Computed values

formula & symmetry & system & theory & remark & result \\
\hline
sodium lithium sulfide (NaLi2S3) & Amm2, no. 38 & - & GGA-PBE & doubtful: the gap is so narrow that the bands may be inverted & harmonic average of the effective mass of holes over crystal directions 0.792 m₀ \\
Co3Pd intermetallic & Imm2, no. 44 & (100)-oriented surface, film 6.4 angstroms in thickness & SevenNet-l3i5 (machine-learned potential) & - & surface energy per unit area 2.34 J/m2 \\